Calculations on a Si dangling bond (backed by three O) with added SH near the interface of SiO2 on the polar faces of 4H-SiC (4.6 Å into a-SiO$_{2}$ from interface 1, SiO$_{2}$/4H-SiC(0001) (Si face)) with r²SCAN (remark: one site in one model; the site was built around H, so may be tight; a lower structure may be missing; not checked against measurements) yield a dissociation energy into the defect plus a free SH radical (positive if bound), charge 0 conserved of 3.78 eV, a binding energy (positive if bound) relative to a free SH radical (Fermi level at the VBM of 4H-SiC) of 2.29 eV, a binding energy (positive if bound) relative to a free SH radical (Fermi level at mid-gap of 4H-SiC) of 3.59 eV and a binding energy (positive if bound) relative to a free SH radical (Fermi level at the CBM of 4H-SiC) of 3.78 eV.